Task: estimate the PBE result for CdZnSSe (P3m1).
Answer: hole conductivity effective mass (directional harmonic mean) 0.259 m_0

Q: What does PBEsol give for ScCu2AlO4 (C2/m) (remark: doubtful)?
A: The hole conductivity effective mass (directional harmonic mean) is 5.744 m_0.

Task: estimate the PBEsol result for LuSc3O6 (R3) (remark: doubtful).
Answer: hole conductivity effective mass (directional harmonic mean) 1.976 m_0

Q: What does PBEsol give for a 2D sheet of GeTe (germanium telluride)?
A: The hole conductivity effective mass (directional harmonic mean) is 0.079 m_0 and the mean in-plane stiffness (2D Young's modulus) is 51.42 N/m.

Q: What does PBEsol give for Sr2ScTaO6 (P4/mmm) (remark: doubtful)?
A: The hole conductivity effective mass (directional harmonic mean) is 1.458 m_0.

Task: estimate the PBE+D3(BJ) result for ScSbSe2Te (R3m).
Answer: hole conductivity effective mass (directional harmonic mean) 0.786 m_0, G_VRH 22.35 GPa, Young's modulus (Voigt–Reuss–Hill average) 55.95 GPa, elastic stiffness c11 82.71 GPa and elastic stiffness c12 26.92 GPa

Task: estimate the LDA result for InGa5P3As3 (P3m1) (4.5 GPa).
Answer: hole conductivity effective mass (directional harmonic mean) 0.122 m_0

Q: What does optB88-vdW give for NbPO5 (Cc) (on the lattice of NbSbO5) (remark: doubtful)?
A: The hole conductivity effective mass (directional harmonic mean) is 2.408 m_0.

Task: estimate the r2SCAN+rVV10 result for Zn3GeO4 (Cm) (remark: doubtful).
Answer: hole conductivity effective mass (directional harmonic mean) 5.092 m_0

Q: What does PW91 give for Sn4S7Se (R3m) (+3.6% equibiaxial strain in (0001)) (remark: doubtful)?
A: The hole conductivity effective mass (directional harmonic mean) is 0.765 m_0.

Task: estimate the PBE result for CaPbSe2 (R-3m).
Answer: hole conductivity effective mass (directional harmonic mean) 0.295 m_0

Task: estimate the AM05 result for Sn2HfZrO6 (R3m).
Answer: hole conductivity effective mass (directional harmonic mean) 0.897 m_0

Task: estimate the LDA result for GaIn3O6 (R3) (remark: doubtful).
Answer: hole conductivity effective mass (directional harmonic mean) 1.706 m_0

Q: What does PBE give for tetragonal BaO2 (I4/mmm)?
A: The hole conductivity effective mass (directional harmonic mean) is 2.899 m_0.

Q: What does PBEsol give for HfZrTi2O8 (P2) (+1.5% strain along the [010] axis, no transverse cell relaxation)?
A: The hole conductivity effective mass (directional harmonic mean) is 1.495 m_0, the E_strain is 1.424 meV per atom and the applied uniaxial stress (σ > 0 for tension) is 3.195 GPa.

Q: What does PBEsol give for ZrTi3O8 (P2/m) (+3% biaxial strain in the (100) plane)?
A: The hole conductivity effective mass (directional harmonic mean) is 2.346 m_0.

Task: estimate the PBE result for InGaN2 (Pmn21) (+2% equibiaxial strain in (001)) (remark: doubtful: the gap is so narrow that the bands may be inverted).
Answer: hole conductivity effective mass (directional harmonic mean) 0.121 m_0

Q: What does PBEsol+D3 give for Zn4S3O (Cm) (-2.4% equibiaxial strain in (010))?
A: The hole conductivity effective mass (directional harmonic mean) is 0.406 m_0, the E_strain is 7.826 meV per atom and the average of the two in-plane principal stresses (tension taken as positive) is -2.805 GPa.

Task: estimate the vdW-DF result for ScInAlGaO6 (R3) (-1.5% equibiaxial strain in (0001)).
Answer: hole conductivity effective mass (directional harmonic mean) 2.063 m_0

Task: estimate the PBEsol result for HfZr2SiO8 (Pmm2).
Answer: hole conductivity effective mass (directional harmonic mean) 1.330 m_0

Task: estimate the GLLB-SC result for H2SeO3 (P1) (remark: doubtful).
Answer: hole conductivity effective mass (directional harmonic mean) 3.231 m_0

Task: estimate the PBEsol result for CaMgW2O8 (I-4) (remark: doubtful).
Answer: hole conductivity effective mass (directional harmonic mean) 1.931 m_0

Task: estimate the PBE result for SrZnOTe (Cmcm).
Answer: hole conductivity effective mass (directional harmonic mean) 0.347 m_0

Task: estimate the GLLB-SC result for HfSi5N8 (Pm).
Answer: hole conductivity effective mass (directional harmonic mean) 1.349 m_0

Task: estimate the GLLB-SC result for Ge4SSe2Te (Pm).
Answer: hole conductivity effective mass (directional harmonic mean) 0.575 m_0

Q: What does vdW-DF-C09 give for ScSb3SeTe5 (Pm)?
A: The hole conductivity effective mass (directional harmonic mean) is 0.134 m_0.

Task: estimate the r²SCAN result for CdZn4S5 (P3m1) (+2% equibiaxial strain in (0001)).
Answer: hole conductivity effective mass (directional harmonic mean) 0.693 m_0, E_strain 6.474 meV per atom and average of the two in-plane principal stresses (tension taken as positive) 2.543 GPa

Task: estimate the SCAN result for MgGeN2 (magnesium germanium nitride) (P3m1) (remark: doubtful: the gap is so narrow that the bands may be inverted).
Answer: hole conductivity effective mass (directional harmonic mean) 0.400 m_0

Task: estimate the r²SCAN result for GaPO4 (gallium phosphate) (I-4) (+3.6% strain along the [110] axis, no transverse cell relaxation) (remark: doubtful).
Answer: hole conductivity effective mass (directional harmonic mean) 5.311 m_0

Task: estimate the PBE result for CdMn3Se4 (P3m1) (remark: doubtful: the gap is so narrow that the bands may be inverted).
Answer: hole conductivity effective mass (directional harmonic mean) 0.151 m_0

Q: What does GLLB-SC give for double perovskite Cs2CuBiCl6 (4 GPa)?
A: The hole conductivity effective mass (directional harmonic mean) is 0.434 m_0.

Q: What does PBEsol give for NaBiS2 (sodium bismuth sulfide) (I41/amd)?
A: The hole conductivity effective mass (directional harmonic mean) is 0.130 m_0.